Ca<sub>2</sub>Pt<sub>2</sub>Ge [Fdd2] | r²SCAN | nearest neighbours (Pt–Ge): 2.50 Å | nearest neighbours (Ca–Pt): 3.03 Å
Ti<sub>5</sub>Zn<sub>3</sub> [P4/mmm] | r²SCAN | nearest neighbours (Ti–Zn): 2.75 Å
KYMgTe<sub>3</sub> [Cmcm] | r²SCAN+rVV10 | nearest neighbours (Mg–Te): 2.74 Å | nearest neighbours (Y–Te): 3.10 Å | nearest neighbours (K–Te): 3.53 Å
NbV6W [Amm2] | r²SCAN | nearest neighbours (V–V): 2.58 Å | nearest neighbours (V–W): 2.61 Å | nearest neighbours (Nb–V): 2.63 Å
Ca<sub>3</sub>ZnAl<sub>3</sub>Si<sub>2</sub> [P-62m] | r²SCAN | nearest neighbours (Al–Si): 2.69 Å | nearest neighbours (Zn–Al): 2.77 Å | nearest neighbours (Ca–Zn): 2.92 Å
Zr<sub>2</sub>TaPt [P4/mmm] | r²SCAN | nearest neighbours (Zr–Pt): 2.90 Å | nearest neighbours (Zr–Ta): 2.95 Å
K<sub>3</sub>Mo(PO<sub>4</sub>)<sub>2</sub> [P-3m1] | r²SCAN+U | nearest neighbours (P–O): 1.50 Å | nearest neighbours (Mo–O): 2.12 Å | nearest neighbours (K–O): 2.55 Å
Cs<sub>2</sub>PdPo<sub>2</sub> [Immm] | r²SCAN+rVV10 | nearest neighbours (Pd–Po): 2.75 Å | nearest neighbours (Cs–Po): 3.86 Å